Simulation summary

At the r2SCAN+rVV10 level, GaN:Sr,Sn (8.33 and 8.33 cat%, respectively), layered hexagonal structure with the layers fixed flat (zero stress, one Ga40Sr4Sn4N48 special quasirandom structure (SQS)) shows an effective coordination number around N of 3.4 and a mean bond distance of N to its bonded neighbours of 1.979 Å. At the r2SCAN+rVV10 level, zinc blende AlN with Ca on 16.7% of the cation sites and Zr on 16.7% of the cation sites (stress-free, one quasi-random Al32Ca8Zr8N48 cell) shows an effective coordination number around N of 3.5 and a mean bond distance of N to its bonded neighbours of 1.950 Å. According to r2SCAN+rVV10, zinc blende Al0.67Sc0.33N doped with Ti on 6.25% of cation sites, charge-compensated by cation vacancies on 2.08% of cation sites (zero stress, one Al28Sc16Ti3N48 special quasirandom structure (SQS)) has an effective coordination number around N of 3.7 and a mean bond distance of N to its bonded neighbours of 1.950 Å. According to r2SCAN+rVV10, wurtzite Al0.75Sc0.25N doped with 12.5% Lu on the cation sites (zero stress, one Al30Sc12Lu6N48 special quasirandom structure (SQS)) has an effective coordination number around N of 3.7 and a mean bond distance of N to its bonded neighbours of 1.959 Å. At the r2SCAN+rVV10 level, layered hexagonal (held flat) Al0.67Sc0.33N with Ga on 8.33% of the cation sites (clamped to the wurtzite phase's (0001) plane at -3% biaxial strain, one quasi-random Al28Sc16Ga4N48 cell) shows an effective coordination number around N of 3.1 and a mean bond distance of N to its bonded neighbours of 1.831 Å. At the r2SCAN+rVV10 level, wurtzite Al0.67Sc0.33N doped with 16.7% Y on the cation sites (film orientation (0001), +3% biaxial strain, Al24Sc16Y8N48 simulation cell, one quasi-random structure) shows an effective coordination number around N of 3.7 and a mean bond distance of N to its bonded neighbours of 2.028 Å. According to r2SCAN+rVV10, AlN (wurtzite), Zn content 16.7% and Si content 16.7% of cation sites (film orientation (0001), -1% biaxial strain, Al32Zn8Si8N48 simulation cell, one quasi-random structure) has an effective coordination number around N of 3.7 and a mean bond distance of N to its bonded neighbours of 1.858 Å. At the r2SCAN+rVV10 level, AlN:Zn,Si (8.33 and 8.33 cat%, respectively), layered hexagonal structure with the layers fixed flat (film constrained in plane to the (0001) net of the wurtzite phase, equibiaxial strain -3%, alloy modeled by one Al40Zn4Si4N48 SQS) shows an effective coordination number around N of 3.2 and a mean bond distance of N to its bonded neighbours of 1.764 Å. According to r2SCAN+rVV10, wurtzite GaN with Zn on 8.33% of the cation sites and Ti on 8.33% of the cation sites (stress-free, one quasi-random Ga40Zn4Ti4N48 cell) has an effective coordination number around N of 4.0 and a mean bond distance of N to its bonded neighbours of 1.948 Å. According to r2SCAN+rVV10, rock salt AlN with Ca on 16.7% of the cation sites and Ti on 16.7% of the cation sites (stress-free, one quasi-random Al32Ca8Ti8N48 cell) has an effective coordination number around N of 5.3 and a mean bond distance of N to its bonded neighbours of 2.074 Å. At the r2SCAN+rVV10 level, wurtzite Al0.67Sc0.33N doped with 8.33% La on the cation sites (zero stress, one Al28Sc16La4N48 special quasirandom structure (SQS)) shows an effective coordination number around N of 3.6 and a mean bond distance of N to its bonded neighbours of 1.971 Å. At the r2SCAN+rVV10 level, layered hexagonal phase of Al0.75Sc0.25N with an yttrium cation fraction of 8.33%, constrained to stay flat (film constrained in plane to the (0001) net of the wurtzite phase, equibiaxial strain +3%, alloy modeled by one Al32Sc12Y4N48 SQS) shows an effective coordination number around N of 4.1 and a mean bond distance of N to its bonded neighbours of 1.981 Å.